r2SCAN+rVV10 predicts that the etch step NF3(g) → F (on 1 Si) + NF2 (on 1 Si) (NF3 breaking its N-F bond) on adsorbate-free NiSi(010) (space group Pnma, shortest lattice parameter b) (1.13 nm^2 surface supercell) (remark: not checked against measurements; the surface is metastable, as it has a lower form) has an activation barrier relative to the adsorbed state of 0.16 eV, a transition-state energy relative to the separated reactants of -0.29 eV, a transition-state energy relative to the final state, E_TS − E_FS of 4.40 eV and an overall barrier (largest rise from any state to a later one) of 0.16 eV. HSE06-D3(BJ)//r2SCAN+rVV10 predicts that the etch step F(g) → F (on its neighbour Si), with the surface's Si-Si parted (the first reaction of F• near the Ge-Si dimer bond of (*Ge)2(*SiF)GeF) on Si0.5Ge0.5(100)-2×1 capped with one F per dimer atom (1.22 nm^2 surface supercell) (remark: this method missed its lab check on barriers; a barrierless path may exist; a lower path may exist; another bond may react more easily; its electronic state is in doubt; one random arrangement of the alloy; semilocal DFT tends to lower or remove radicals' barriers; the etchant has already bound at the start; the saddle may be that of another motion) has an activation energy from the initial state of 0.35 eV and a transition-state energy relative to the separated reactants of -2.31 eV. ωB97M-V//r2SCAN+rVV10 predicts that the reaction Hf(NO3)4 → Hf(NO3)3* + NO3* on amorphous MoO3 with 4.1 OH/nm² (model of the native oxide on Mo) (simulation cell cross-section 1.46 nm²) (remark: r2SCAN+rVV10 missed its lab check on barriers; a higher saddle may lie on the way; an unconfirmed saddle; one patch of a glass that a learned potential made) has an activation energy from the adsorbed state of 1.46 eV and a transition-state energy relative to the separated reactants of 0.35 eV. optB88-vdW//r2SCAN+rVV10 gives the reaction Ru(chd)(CO)3 → Ru(chd)(CO)2* + CO (Ru(chd)(CO)3 = tricarbonyl(1,3-cyclohexadiene)ruthenium) on hydroxylated monoclinic ZrO2 (-111) surface with a bridging OH density of 4.5 nm⁻² (simulation cell cross-section 1.33 nm²) (remark: r2SCAN+rVV10 missed its lab check on barriers) an activation energy from the adsorbed state of 1.27 eV and a transition-state energy relative to the separated reactants of 0.37 eV.